First-principles data

crystal & space group & case & theory & remark & result \\
\hline
GaP (F-43m) with O on 3.12% of the P sites (7.7×10²⁰ cm⁻³) & - & periodic array of neutral dopants, at the undoped r2SCAN lattice, no spin-orbit coupling & r²SCAN & not checked against measurements & calculated energy gap change due to doping, between the band edges of host character 0.127 eV \\
TiO$_2$ in non-crystalline form & - & one N2 molecule, guest in the most stable position of one cell, its centre 1.77 Å from the nearest atom of the empty glass, nearest guest–host pair N–O at 2.40 Å & r2SCAN on r2SCAN+rVV10 geometries & not checked against measurements; a learned potential made the glass; bonds of the glass change & insertion energy (from the gas phase, negative when bound) 1.14 eV \\
clean wz-ZnO(10-10) surface & - & ordered monolayer of the phosphonic acid C10H6F17O3P (R-PO(OH)2 → RPO3H* + H*, R = 1H,1H,2H,2H-perfluorodecyl, H* on a surface anion), grafting density 2.98 molecules/nm², 1 per simulation cell & rev-vdW-DF2 & this kind of calculation missed its lab check; such tilts were far too large & θ$_{tilt}$ of the chains (vs surface normal) 37 ° \\
Al(CH$_3$)$_2$Cl* dissociation to Al(CH$_3$)Cl* and CH$_3$* on Al–Co-terminated CoAl(110) with an adlayer of 14.3 Al atoms nm⁻² & - & cell cross-section 0.91 nm^2 & optB88-vdW//rev-vdW-DF2 & the same calculation in rev-vdW-DF2 missed its lab check on clean surfaces' barriers; the clean surface's value is doubtful & ΔE$_{TS}$ relative to the clean surface (gas-phase reference for both) -0.34 eV \\
C at the Σ3 (112) symmetric tilt boundary with a [1-10] tilt axis in fcc iridium & - & interstitial dopant, areal concentration 2.76×10¹⁸ m⁻² & PBEsol + Landauer transport & the same calculation in r2SCAN missed its lab check on pure metals' clean boundaries; may not be converged & excess specific resistance relative to the clean boundary -0.024 fΩ m²; RA product 0.539 fΩ m²; average probability of electron reflection 52.0 %; Landauer conductance per unit cross-sectional area 0.9655 ×10¹⁵ S/m² \\
reaction Ti(N(CH3)2)2Cl2* → Ti(N(CH3)2)Cl2* + N(CH3)2* on Al-terminated γ-TiAl(110) precovered with 6.6 H per nm² & - & cell cross-section 1.37 nm^2 & harmonic transition-state theory on rev-vdW-DF2 & this method missed its lab check on clean surfaces' barriers; the layer rearranges into a lower form than its reference; counts from the reactant's rearranged layer; may be too fast, as any rise to the separated fragments isn't counted & log10(k$_f$/s⁻¹) at 200 °C 5.3; log10(k$_f$/s⁻¹) at 300 °C 6.8; log10(k$_f$/s⁻¹) at 400 °C 7.8 \\
monoclinic HfO$_2$ & P2$_1$/c, no. 14 & defect pair of F at the O position and Lu at the Hf position, 3-coordinate O site, mean O–Hf bond length 2.08 Å, spin-only moments 1 μB (charge +1) and 0 μB (charge 0) & HSE06 & the host also self-traps holes; from an extrapolated curve; such barriers missed their lab check, and real ones can be far lower & classical hole capture barrier at charge 0 from the configuration coordinate diagram 0.16 eV; hole capture barrier from Marcus theory (initial charge state 0) 0.18 eV \\
uncovered (111) face of palladium & - & Cl atom (in Cl3Si; bonded to Si, and to Pd of the surface) of reacted Si2Cl6 (split into Cl3Si (on Pd), 2 × Cl (on Pd) and ClSi (on Pd)), coverage = 0.95/nm2 & r2SCAN on r2SCAN+rVV10 geometries & other products may be lower & ground-state Bader charge of Cl -0.64 e; QTAIM charge of Cl in the presence of the core hole, including the hole's charge -0.05 e; change in adsorbate Bader electron population from the ground state to the core-hole state (overestimates electron transfer) 0.68 \\
the gas-phase dissociation SeH(NEt2)⁺ → Se(NEt2) + H⁺ & - & - & ωB97M-V//ωB97X-D3(BJ) & not checked against measurements; the ion is at best metastable & reaction energy for dissociation at 0 K 8.66 eV \\
reaction Co(iPr-amd)2(g) + 2 SiH3Cl(g) → CoSi2(s) + 4 CH3CCH(g) + 2 CH3CN(g) + 8 H2(g) + N2(g) + 2 HCl(g) & - & iPr-amd: N,N'-diisopropylacetamidinate & ωB97M-V with measured sublimation enthalpies and rev-vdW-DF2's formation energy of the solid & this method missed its lab check & ΔH(298 K) of reaction 10.89 eV \\
perovskite SrHfO3 with 1 In for Hf and 1 interstitial H in 8 formula units & - & lowest arrangement found, stress-free, space group P1, pseudocubic axes a ≤ b ≤ c & r2SCAN+rVV10 & not checked against measurements; includes local shifts around the defects & site-averaged Hf polar displacement δ$_a$ 0.008 Å; b component of the average Hf polar displacement 0.003 Å; mean polar off-centring of hafnium along the c axis 0.018 Å; polarization estimated from nominal ionic charges 1.9 μC/cm2 \\
amorphous InGaZnO$_4$ with 6.9 × 10¹⁴ OH groups/cm² & - & reaction O-H* + Sn(tBu)(NMe2)3 → O-Sn(tBu)(NMe2)2* + HNMe2 (first ligand exchange), slab area 1.16 nm² per cell & r2SCAN+rVV10 & one patch of a glass that a learned potential made & E$_{HOMO}$ (slab, vs. vacuum, after reaction, any gas product removed) -4.95 eV; position of the reacted slab's lowest empty electronic state relative to E$_{vac}$ after release of any product gas -3.10 eV; outward dipole moment change Δμ per cell after the reaction step, relative to the surface before it, excluding any gas-phase product 0.56 e Å \\
Ga1 P1 & - & K interstitial & r2SCAN with HSE06 band edges & the carriers may be the host's own; a lower state may be missing; a further charge may be stable & stable dopant charge state q (the only one) 1 e \\
layered hexagonal phase of AlN containing lithium at 12.5% and tantalum at 12.5% of the cation sites, constrained to stay flat & - & σ = 0, single SQS configuration, Al$_{36}$Li$_6$Ta$_6$N$_{48}$ & LDA & not checked against measurements & total energy relative to the wurtzite structure 12.9 meV per formula unit \\
amorphous indium-gallium oxide (1:5 In:Ga) & - & O atom (bonded to 3 Ga; 2.92 Å from the defect) at an O vacancy (charge 0; the missing O was bonded to 3 Ga; nearest metals Ga at 1.5 Å, Ga at 1.8 Å, Ga at 2.4 Å, Ga at 2.9 Å and In at 3.6 Å) & r²SCAN & not checked against measurements; a learned potential made the glass; with the core hole its sign may differ & initial-state O 1s core-level shift (CLS) from the mean O binding energy in the defect-free film 0.59 eV; ΔE$_B$(O 1s, initial state) with respect to the same site in the defect-free cell 0.10 eV \\
an extra Bi atom in amorphous Ti38B25N37 & - & relaxed from the largest voids, mean over sites & RPBE on r2SCAN geometries & not checked against measurements; a learned potential made the glass & solution energy relative to bulk Bi 3.42 eV \\